r2SCAN on HSE06 geometries predicts that W on Hf's site next to a vacancy of O in monoclinic HfO2 [P21/c] (charge 0, spin 1, on the O site with 4 Hf at a mean 2.20 Å, about C1 symmetry, nucleus: O with 1 W at 2.16 Å and 3 Hf at 2.17 to 2.20 Å, 2.16 Å from the atom with the most spin) has a ¹⁷O CQ of -1.86 MHz and an atomic spin population (Voronoi partitioning) of 0.063 electrons.
r2SCAN on HSE06 geometries predicts that a defect pair of a C dopant on an Al site and a La dopant on an Al site (C_Al–La_Al) in alpha-aluminum(III) oxide (charge +2, spin 1/2, about C1 symmetry, nucleus: O with 2 Al at 1.83 to 1.85 Å, 1 O at 2.08 Å and 1 La at 2.14 Å, with the most spin) has a ¹⁷O CQ of -8.05 MHz and an atomic spin population (Voronoi partitioning) of 0.468 electrons.